First-principles data

With r2SCAN on HSE06 geometries, we obtain for the complex formed by zirconium replacing hafnium and copper at an interstitial site in monoclinic HfO2 (charge +2, spin 1/2, about C1 symmetry, nucleus: Zr with 7 O at 2.04 to 2.26 Å, part of the defect, 3.8 Å from the atom with the most spin) a site spin magnetisation (Voronoi-cell integration) of 0.003 electrons.